DFT results

When the chlorine impurity at a Σ13 (431)/[-111] symmetric tilt grain boundary in face-centered cubic copper (solute in place of Cu, solute density per area 1.02 nm⁻²) is calculated with r²SCAN, the minimum Cl-Cu distance is 2.29 Å, the net Bader charge of the Cl solute atom is -0.62 e and the expansion normal to the boundary relative to the clean boundary is 0.08 Å.